compound; symmetry; case; method; remark; result
CrMo3N2; C2/m, monoclinic; -; PBE; -; near-Fermi-level density of states (DOS, window half-width ≈ 0.4 eV) 0.690 states/eV per atom
CSi3; Cm, monoclinic; -; PBEsol; -; near-Fermi-level density of states (DOS, window half-width ≈ 0.4 eV) 0.230 states/eV per atom
Ga3B3N5As; P3m1; -0.75% biaxial strain in the (0001) plane; rev-vdW-DF2; -; "near-Fermi-level density of states (DOS, window half-width ≈ 0.4 eV) 0.128 states/eV per atom; energy relative to the unstrained structure 1.734 meV per atom; average in-plane normal stress (+ tensile, − compressive) -3.390 GPa"
PbFe2OS2; Pmmn, orthorhombic; with the lattice vectors of BaFe2OS2; PBEsol; -; "near-Fermi-level density of states (DOS, window half-width ≈ 0.4 eV) 0.626 states/eV per atom; spin polarization P close to the Fermi level -44.23 %; largest local spin magnetic moment μ_spin 3.006 μ_B"
B2 TiZn; Pm-3m, cubic; relaxed from Pmma; PBEsol; -; near-Fermi-level density of states (DOS, window half-width ≈ 0.4 eV) 0.764 states/eV per atom
ZrMoIr2Si2; Pmc2_1, orthorhombic; at 4 gigapascals; r2SCAN; -; near-Fermi-level density of states (DOS, window half-width ≈ 0.4 eV) 0.422 states/eV per atom
RhCoCu4Al6; P2/m, monoclinic; -; LDA; -; near-Fermi-level density of states (DOS, window half-width ≈ 0.4 eV) 0.344 states/eV per atom
Mo3NbS8; P-6m2, hexagonal; -; rev-vdW-DF2; doubtful; near-Fermi-level density of states (DOS, window half-width ≈ 0.4 eV) 0.188 states/eV per atom